DFT results

[DFT-r2SCAN] Co3Ge [Pm-3m]: ħω_p = 6.00 eV, root-mean-square Fermi velocity = 4.75 ×10⁵ m/s, ρ0 × λ = 8.29 ×10⁻¹⁶ Ω m², transport spin polarisation = 68 %
[DFT-r2SCAN] TlAg2VS4 [I-42m]: r²SCAN bandgap excluding SOC = 0.25 eV
[DFT-r2SCAN] Mg3NiGa3Ge2 [No. 189]: ⟨ε2^inter⟩ (800–2500 nm) = 27
[DFT-r2SCAN] CeOsP2 [R-3m]: effective mass of holes in the a–b plane = 0.79 m_e, c-axis hole effective mass = 0.81 m_e
[DFT-r2SCAN] Mg3Hf2Zr2 [No. 65]: interband part of Im ε(ω) at a photon energy of 3 eV = 13, interband part of Im ε(ω) at a photon energy of 5 eV = 4.8
[r2SCAN+rVV10] C12H14BrNO2 [No. 4]: electron density-of-states effective mass = 14 m_e, CB effective density of states at 300 K = 1.3e+21 cm⁻³, energy of the next conduction band above the lowest one = 0.00 eV, effective hole mass = 13 m_e, valence-band density-of-states effective mass = 7.2 m_e, Nv at 300 K = 4.8e+20 cm⁻³
[DFT-HSE06] Li2Ge4O9 [No. 29]: computed Eg (direct) = 4.89 eV, computed band gap including spin-orbit coupling = 4.89 eV
[DFT-r2SCAN] LiPaGeS4 [No. 74]: computed lowest direct energy gap with spin–orbit effects = 0.83 eV
[DFT-r2SCAN] AgRhF6 [No. 2]: band gap pressure coefficient = -0.2 meV/GPa, computed ∂Eg/∂(ln V) = 0.01 eV, computed volume deformation potential of the minimum direct band gap = -0.20 eV, normalized volume derivative of the magnetic moment, (V/M)(dM/dV) = -0.01, bulk modulus B = 28.3 GPa
[r2SCAN+rVV10] Rb3Y2HfS6 [No. 12]: interband part of Im ε(ω) at a photon energy of 3 eV = 0.27, interband part of Im ε(ω) at a photon energy of 5 eV = 3.4
[r2SCAN+rVV10] PbBeF4 [No. 62]: electron effective mass me* along the b direction = 0.67 m_e, effective electron mass in the a direction = 0.82 m_e, electron effective mass along c = 0.96 m_e
[r2SCAN+rVV10] CsZnInAs2 [No. 12]: principal EFG component Vzz at the Cs site = 7.39 ×10²¹ V/m², Cs-site field-gradient asymmetry parameter = 0.63, absolute value of eQV_zz/h at the cesium nucleus = 0.613 MHz, highest nuclear quadrupole resonance frequency of cesium = 0.126 MHz, principal EFG component Vzz at the Zn site = 4.39 ×10²¹ V/m², Zn-site field-gradient asymmetry parameter = 0.45
[r2SCAN+rVV10] Ba2Sr3Sb4 [No. 14]: NN Sb–Sb separation = 2.90 angstrom, first-neighbor distance r(Sr–Sb) = 3.24 angstrom, first-neighbor distance r(Ba–Sb) = 3.44 angstrom
[DFT-r2SCAN] SrLa3Mn4O12 [No. 229]: mean Mn spin moment together with the spin it induces in its surroundings = 3.73 μ_B
[DFT-r2SCAN] La3Y4Ag [No. 123]: hyperbolic bandwidth = 0.00 eV, ⟨ε2^inter⟩ (800–2500 nm) = 35
[DFT-r2SCAN] Mg2Ni6B [Fm-3m]: Ni 3d partial density of states at the Fermi level per eV per Ni atom = 1.07, B 2p partial density of states at the Fermi level per eV per B atom = 0.11
[DFT-r2SCAN] MgZrGa [No. 139]: interband part of Im ε(ω) at a photon energy of 3 eV = 13, interband part of Im ε(ω) at a photon energy of 5 eV = 12
[r2SCAN with spin–orbit coupling] Ba4HfTi3O12 [No. 107]: bandgap (r2SCAN, SOC included) = 2.50 eV
[r2SCAN+rVV10] Cs4OBrF [No. 11]: electron density-of-states effective mass = 0.44 m_e, CB effective density of states at 300 K = 7.4e+18 cm⁻³, energy of the next conduction band above the lowest one = 1.22 eV, effective hole mass = 14 m_e, valence-band density-of-states effective mass = 18 m_e, Nv at 300 K = 1.9e+21 cm⁻³
[DFT-r2SCAN] Hf3MoB4 [No. 6]: stiffness coefficient c46 = 2.0 GPa
[DFT-r2SCAN] SrAu10In2 [Fmmm]: σ_abs/V for a small spherical nanoparticle in water at λ = 400–700 nm = 24 μm²/μm³, σ_abs/V for a small spherical nanoparticle in water at λ = 700–1350 nm = 2.8 μm²/μm³
[r2SCAN+rVV10 shifted to the HSE06 gap] PbHgPaBr6 [No. 163]: direct absorption onset at α = 1 μm⁻¹ = 3.47 eV, computed absorption edge offset above Eg = 0.71 eV, direct absorption onset at α = 10 μm⁻¹ = 3.93 eV, direct-transition absorption coefficient α(589 nm) = 0.00 per μm, limiting efficiency of a 0.5-micrometre-thick solar cell based on the direct absorption spectrum = 1.5 %
[r2SCAN+rVV10] SbAsTe3 [No. 12]: electron density-of-states effective mass = 0.61 m_e, CB effective density of states at 300 K = 1.2e+19 cm⁻³, energy of the next conduction band above the lowest one = 0.11 eV, effective hole mass = 0.22 m_e, valence-band density-of-states effective mass = 0.39 m_e, Nv at 300 K = 6.2e+18 cm⁻³
[DFT-r2SCAN] Mg2Ag5Sn [No. 139]: unscreened Drude plasma energy = 6.84 eV, minimum Drude plasma frequency over polarization directions = 6.65 eV, lowest plasmon energy = 8.72 eV, −Re(ε)/Im(ε) at a wavelength of 633 nm = 1.9, αs (opaque sample) = 17 %, T_lum (film thickness 10 nm) = 30 %